When WO2F2 (space group Cmcm) (at 300 K) is calculated with r2SCAN+rVV10, the lattice thermal conductivity along the a axis within a single 100 nm grain is 8.3 W m-1 K-1, the κ<sub>L</sub> along b in a single 100 nm grain is 8.1 W m-1 K-1 and the intragrain lattice thermal conductivity along c for a grain size of 100 nm is 1.3 W m-1 K-1.
When monoclinic KVP<sub>2</sub>S<sub>7</sub> (space group C2, monoclinic) (at 300 K) is calculated with r2SCAN meta-GGA, the lattice thermal conductivity along the a axis within a single 100 nm grain is 0.90 W m-1 K-1, the κ<sub>L</sub> along b in a single 100 nm grain is 0.51 W m-1 K-1 and the intragrain lattice thermal conductivity along c for a grain size of 100 nm is 0.24 W m-1 K-1.
When orthorhombic yttrium oxide fluoride (space group Pnma, orthorhombic) (at 600 K) is calculated with r2SCAN meta-GGA, the lattice thermal conductivity along the a axis within a single 100 nm grain is 2.1 W m-1 K-1, the κ<sub>L</sub> along b in a single 100 nm grain is 4.1 W m-1 K-1 and the intragrain lattice thermal conductivity along c for a grain size of 100 nm is 4.3 W m-1 K-1.
We ran r2SCAN meta-GGA on monoclinic CaSnV<sub>2</sub>O<sub>8</sub> (space group C2/m, monoclinic) (at 600 K) and found that its lattice thermal conductivity along the a axis within a single 100 nm grain is 1.8 W m-1 K-1, its κ<sub>L</sub> along b in a single 100 nm grain is 2.8 W m-1 K-1 and its intragrain lattice thermal conductivity along c for a grain size of 100 nm is 1.9 W m-1 K-1.
When tetragonal praseodymium vanadate (space group I4<sub>1</sub>/amd, tetragonal) (at 300 K) is calculated with r2SCAN meta-GGA, the lattice thermal conductivity along the a axis within a single 100 nm grain is 5.5 W m-1 K-1, the κ<sub>L</sub> along b in a single 100 nm grain is 5.5 W m-1 K-1 and the intragrain lattice thermal conductivity along c for a grain size of 100 nm is 7.3 W m-1 K-1.
We ran r2SCAN meta-GGA on rhombohedral Na<sub>6</sub>WO<sub>6</sub> (space group R-3, rhombohedral) (at 600 K) and found that its lattice thermal conductivity along the a axis within a single 100 nm grain is 1.9 W m-1 K-1, its κ<sub>L</sub> along b in a single 100 nm grain is 1.9 W m-1 K-1 and its intragrain lattice thermal conductivity along c for a grain size of 100 nm is 1.4 W m-1 K-1.
We ran r2SCAN+rVV10 on Cu2HgSnTe2S2 (space group Fmm2) (at 300 K) and found that its lattice thermal conductivity along the a axis within a single 100 nm grain is 0.89 W m-1 K-1, its κ<sub>L</sub> along b in a single 100 nm grain is 0.88 W m-1 K-1 and its intragrain lattice thermal conductivity along c for a grain size of 100 nm is 0.50 W m-1 K-1.
When trigonal SrTiIrO<sub>6</sub> (space group P312, trigonal) (at 600 K) is calculated with r2SCAN meta-GGA, the lattice thermal conductivity along the a axis within a single 100 nm grain is 2.0 W m-1 K-1, the κ<sub>L</sub> along b in a single 100 nm grain is 2.0 W m-1 K-1 and the intragrain lattice thermal conductivity along c for a grain size of 100 nm is 1.1 W m-1 K-1.
When monoclinic LaAgTe<sub>2</sub> (space group P2<sub>1</sub>/c, monoclinic) (at 300 K) is calculated with r2SCAN+rVV10, the lattice thermal conductivity along the a axis within a single 100 nm grain is 0.58 W m-1 K-1, the κ<sub>L</sub> along b in a single 100 nm grain is 0.90 W m-1 K-1 and the intragrain lattice thermal conductivity along c for a grain size of 100 nm is 0.80 W m-1 K-1.
We ran r2SCAN+U on tetragonal BiMnIrO<sub>6</sub> (space group P4<sub>2</sub>nm, tetragonal) (at 600 K) (remark: metallic, and in good metals electrons carry most of the heat; the lattice part leaves out scattering by electrons, so may be too high) and found that its lattice thermal conductivity along the a axis within a single 100 nm grain is 1.9 W m-1 K-1, its κ<sub>L</sub> along b in a single 100 nm grain is 1.9 W m-1 K-1 and its intragrain lattice thermal conductivity along c for a grain size of 100 nm is 1.5 W m-1 K-1.
We ran r2SCAN meta-GGA on Zr(AsO4)F (space group C2/m) (at 600 K) and found that its lattice thermal conductivity along the a axis within a single 100 nm grain is 2.5 W m-1 K-1, its κ<sub>L</sub> along b in a single 100 nm grain is 2.1 W m-1 K-1 and its intragrain lattice thermal conductivity along c for a grain size of 100 nm is 2.1 W m-1 K-1.
We ran r2SCAN meta-GGA on Zn<sub>2</sub>YLaAs<sub>2</sub>O<sub>2</sub> (space group #99) (at 600 K) and found that its lattice thermal conductivity along the a axis within a single 100 nm grain is 2.7 W m-1 K-1, its κ<sub>L</sub> along b in a single 100 nm grain is 2.7 W m-1 K-1 and its intragrain lattice thermal conductivity along c for a grain size of 100 nm is 0.77 W m-1 K-1.
When monoclinic tellurium(IV) oxide (space group C2/c, monoclinic) (at 600 K) is calculated with r2SCAN+rVV10, the lattice thermal conductivity along the a axis within a single 100 nm grain is 2.2 W m-1 K-1, the κ<sub>L</sub> along b in a single 100 nm grain is 1.1 W m-1 K-1 and the intragrain lattice thermal conductivity along c for a grain size of 100 nm is 4.1 W m-1 K-1.
We ran r2SCAN meta-GGA on monoclinic europium aluminium borate (space group C2, monoclinic) (at 600 K) and found that its lattice thermal conductivity along the a axis within a single 100 nm grain is 3.2 W m-1 K-1, its κ<sub>L</sub> along b in a single 100 nm grain is 3.2 W m-1 K-1 and its intragrain lattice thermal conductivity along c for a grain size of 100 nm is 3.1 W m-1 K-1.
When low-temperature chromium(III) iodide (at 600 K) is calculated with r2SCAN+U+rVV10, the lattice thermal conductivity along the a axis within a single 100 nm grain is 1.3 W m-1 K-1, the κ<sub>L</sub> along b in a single 100 nm grain is 1.3 W m-1 K-1 and the intragrain lattice thermal conductivity along c for a grain size of 100 nm is 0.25 W m-1 K-1.
We ran r2SCAN meta-GGA on KSrVO4 (space group P212121) (at 600 K) and found that its lattice thermal conductivity along the a axis within a single 100 nm grain is 0.97 W m-1 K-1, its κ<sub>L</sub> along b in a single 100 nm grain is 1.0 W m-1 K-1 and its intragrain lattice thermal conductivity along c for a grain size of 100 nm is 0.92 W m-1 K-1.